First-principles data

[r2SCAN meta-GGA] W impurity at the Sigma 11 (113) symmetric tilt boundary about [1-10] in fcc Ir, 0.86 nm² per solute atom (remark: not checked against measurements): ΔE_seg,FS from substitutional bulk Ir, minimum-energy site on either fracture surface, negative if bound = -0.01 eV
[r2SCAN+rVV10] S solute at the Ir(111)∥BLG coincidence-lattice interface, solute coverage of one atom per 0.83 nm², surface unit cells matched 13:16, relative rotation 13.9°, -0.5% and -0.5% strain on graphene (remark: not checked against measurements; an idealized interface, with no sites tried inside the graphene): E_seg,FS (solute, bulk Ir substitutional site to Ir fracture surface, negative if bound) = -5.12 eV
[r2SCAN meta-GGA] S at the coincidence-lattice interface between Ir(111) and Si-terminated 3C-SiC(111), A = 0.77 nm² per solute, coincidence lattice of 4:3 surface meshes, azimuthal rotation 30°, SiC strained by 1.9% and 1.9% (remark: not checked against measurements; an idealized interface, with no sites tried inside the SiC; the conductor would break within itself first): E_seg,FS (solute, bulk Ir substitutional site to Ir fracture surface, negative if bound) = -5.02 eV
[r2SCAN meta-GGA] Cl solute at the CSL-matched Ir(111)‖Ti(0001) interface, one solute atom per 1.02 nm², with Ti strained 2.7% and 2.7% to fit a 16:13 surface-cell match at 13.9° rotation (remark: not checked against measurements; an idealized interface, with no sites tried inside the Ti; the interface's composition is only metastable; a lower structure may exist; a lower, rearranged form isn't counted; the conductor would break within itself first): E_seg,FS (solute, bulk Ir substitutional site to Ir fracture surface, negative if bound) = -6.27 eV
[r2SCAN meta-GGA] S at the coherent interface of Ir(111) with Ru(0001), one solute atom per 0.77 nm², matched at 1:1 surface cells, rotated by 0°, Ru strained by 0.5% and 0.5% (remark: not checked against measurements; an idealized interface, with no sites tried inside the Ru; the conductor would break within itself first): surface segregation energy of the solute at the Ru fracture surface relative to a substitutional site in bulk Ir (negative = favorable) = -5.37 eV
[r2SCAN meta-GGA] Cu at the Ir/TiN coincidence phase boundary with (111) planes facing each other and N-terminated TiN, A = 1.02 nm² per solute, coincidence lattice of 16:13 surface meshes, azimuthal rotation 13.9°, TiN strained by 0.8% and 0.8% (remark: not checked against measurements; an idealized interface, with no sites tried inside the TiN): E_seg,FS (solute, bulk Ir substitutional site to Ir fracture surface, negative if bound) = -2.00 eV
[r2SCAN meta-GGA] interfacial Al in the Ir(111)/Ta-TaN(0001) coincidence interface (Ta-terminated TaN, WC structure type), A = 1.02 nm² per solute, coincidence lattice of 16:13 surface meshes, azimuthal rotation 13.9°, TaN strained by 2.7% and 2.7% (remark: not checked against measurements; an idealized interface, with no sites tried inside the TaN; the host has moments that may be an artifact; the conductor would break within itself first): ΔE_seg^s, bulk Ir substitutional site → TaN fracture surface (negative if segregation is favored) = 1.02 eV
[r2SCAN meta-GGA] P at the Ir/SiO2 coincidence phase boundary, (111) plane of Ir against the O-terminated (0001) plane of α-quartz SiO2, A = 0.83 nm² per solute, coincidence lattice of 13:4 surface meshes, azimuthal rotation 13.9°, SiO2 strained by -0.4% and -0.4% (remark: not checked against measurements; an idealized interface, with no sites tried inside the SiO2; the partner has distorted; the fracture surfaces are metastable; the bare oxygen-rich face may have a lower form): E_seg,FS (solute, bulk Ir substitutional site to Ir fracture surface, negative if bound) = -3.58 eV